An O atom (neighbours Ga at 1.86 Å (which has 4 O), Zn at 1.96 Å (4 O), Zn at 2.00 Å (4 O), Zn at 2.24 Å (4 O); 2.81 Å from the defect) at interstitial H (charge -1; as H on metal; nearest metals Zn at 1.6 Å, Ga at 2.0 Å, Zn at 3.0 Å, Zn at 3.1 Å and In at 3.2 Å) in amorphous InGaZnO4 of low density (5.53 g/cm³) was studied in LAK ΔSCF on r2SCAN geometries (remark: not checked against measurements; a learned potential made the glass; usually not the lowest form at this charge; without the cell's charged background, about 0.2 eV higher per unit of positive charge), where its core-level O 1s binding-energy shift (relative to its element's mean in the defect-free film) equals 0.17 eV.